| compound | space group | functional | result |
|---|---|---|---|
| SrNiGeH | P4/nmm | r²SCAN | volume 17.6 Å³ per atom |
| barium strontium tin oxide (Ba2SrSn2O7) | I4/mmm | r²SCAN | formation energy -2.54 eV per atom |
| Na2AgSbS3 | P21/m | r²SCAN | formation energy -0.75 eV per atom |
| barium gold germanide (BaAuGe) | Imm2 | r²SCAN | net magnetic moment 0.00 μB per atom |